HSE12s predicts that Co2MnAl (P4/mmm, no. 123) (remark: doubtful; without LO-TO splitting) has a top optical phonon of 266 cm-1.